| compound | system | theory | remark | result |
|---|---|---|---|---|
| loss of H⁺ from the neutral complex [NiF2(H2O)4] to give [NiF2(OH)(H2O)3]⁻ in water | - | ωB97M-V/C-PCM//B3LYP-D4 with no outer waters and a literature proton hydration energy | the same calculation in ωB97M-V/SMD missed its lab check | acid dissociation exponent at 25 °C 14.1 |
| the second transition state in the aqueous cleavage of the B-O bond of [B(OH)2F-OSiH3]⁻ (a cluster model of borosilicate glass) by water (helped by H3PO4) | 3 further explicit waters, etchant at 1 mol/L, dissociative path; at this point: B-O forms | B3LYP-D4/C-PCM | - | boron–oxygen separation along the bond to the leaving group 3.533 Å; imag. freq. (abs. value) 159 cm⁻¹; length of the partially formed B-O bond 2.118 Å; angle between the incoming and leaving groups at the reaction center 93 deg |
| α-cristobalite SiO2(101) with 4.9 single Si-OH groups per nm² | reaction O-Sn(NMe2)3* → O-SnH(NMe2)2* + MeN=CH2 (β-hydride elimination; following O-H* + Sn(NMe2)4 → O-Sn(NMe2)3* + HNMe2; the grafted Sn is bonded to one O of the surface), in-plane supercell area 1.63 nm² | transition-state theory on r2SCAN+rVV10 | not checked against measurements | log10(k/s⁻¹) at 100 °C -14.1; log10(k/s⁻¹) at 200 °C -8.4; log10(k/s⁻¹) at 300 °C -4.6; log10(k/s⁻¹) at 400 °C -2.0 |
| gaseous WO(NEtMe)2 | name: bis(ethylmethylamido)oxotungsten | ωB97M-V//ωB97X-D3(BJ) | not checked against measurements | AIE 6.33 eV |
| non-crystalline Al2O3 with 7.2 surface OH groups per square nanometer | reaction O-H* + MoCl5 → O-MoCl4* + HCl at a full inhibitor layer of butyltrihydroxysilane (bound by Si(nBu)(OH)3 + OH* → SiC4H11O3* + H2O; 3.6 per nm²), less one molecule per cell,, in-plane cell area 1.11 nm² | r2SCAN+rVV10 | an unconfirmed saddle; one patch of a glass that a learned potential made; the reference layer relaxed to a lower form; the slab has a lower form | reacting H···Cl separation at the transition state 1.50 Å; reacting Mo···O separation at the transition state 1.76 Å; reacting O···H separation at the transition state 1.28 Å; reacting Mo···Cl separation at the transition state 2.75 Å |
| V_O with 2 added F near the a-Al2O3/a-InGaZn4O7 interface | d_int = 1.9 Å (in a-Al2O3, from interface #1) | HISS | one site in one model; a lower structure may be missing; not checked against measurements | total energy gain from adding 2 free F atoms, charge state +2 throughout 4.99 eV; Eb relative to 2 free F atoms (positive if bound), EF at the VBM of a-InGaZn4O7 4.99 eV; passivation energy gain relative to 2 free F atoms (positive = bound), for a midgap Fermi level in a-InGaZn4O7 6.41 eV; total energy gain from adding 2 free F atoms, with the Fermi level at the bottom of the conduction band of amorphous InGaZn4O7 9.80 eV |
| Rh self-diffusion along the Σ5 (001) twist grain boundary in fcc Rh | - | r2SCAN | this method missed its lab check | vacancy formation energy Ev^f (Rh) 1.28 eV |
| an isolated pair of neutral Se and Zr atoms | lowest electronic state found, relative to the separate atoms | scalar-relativistic ωB97M-V | not checked against measurements | energy relative to the separated atoms at R = 0.3 Å 8623.0 eV; energy relative to the separated atoms at R = 0.35 Å 5807.3 eV; energy relative to the separated atoms at R = 0.4 Å 4019.0 eV; energy relative to the separated atoms at R = 0.45 Å 2897.4 eV; energy relative to the separated atoms at R = 0.5 Å 2148.1 eV; energy relative to the separated atoms at R = 0.6 Å 1141.1 eV |
| polar orthorhombic Hf0.5Zr0.5O2 containing Sn on 6.25% of cation sites and uncompensated V_O on 3.12% of O sites | stress-free, one SQS (Hf15Zr15Sn2O62), homogeneous switching, polar layers become spacers and spacers become polar | r2SCAN+rVV10 | this method missed its lab check; real films switch at far lower fields | forward intrinsic coercive field (maximum-slope estimate from the switching path) 11.6 MV/cm; intrinsic coercive field from the maximum slope of the switching path, backward 7.0 MV/cm |
| antipolar o-HfO2 (Pbca) with 6.25% of cation sites occupied by Sc and 6.25% by Ta | stress-free, Hf28Sc2Ta2O64 SQS supercell, one configuration | r2SCAN+rVV10 | - | mean Sc charge state from Bader partitioning, positive for electron loss 2.14 e; mean Hf charge state from Bader partitioning, positive for electron loss 2.73 e; mean Ta charge state from Bader partitioning, positive for electron loss 3.05 e; mean O charge state from Bader partitioning, positive for electron loss -1.36 e |
| (-111)-oriented monoclinic ZrO2 after surface hydroxylation (4.5 × 10¹⁴ OH/cm² in bridging sites) | surface Zr atom (bonded to 6 O, and to S of the adsorbate; 1.2 Å below the adsorbate-free surface's top heavy atom) beside reacted HexSH (split into C6H13S (on Zr) and H (on O)), surface concentration Γ = 0.75 nm⁻² | r2SCAN on r2SCAN+rVV10 geometries | other products may be lower | ground-state Bader charge of Zr 2.62 e; Bader charge of Zr with the core hole (hole charge included) 2.60 e |
| m-HfO2 | Au interstitial (Au_i), total spin moment of 0 μB in the +3 charge state and 1 μB in the +2 charge state | HSE06 | one charge is never the lowest (negative U) | total mass-weighted distortion ΔQ (+3/+2) 2.17 amu^½ Å; maximum ionic displacement between the +3 and +2 charge states 0.13 Å |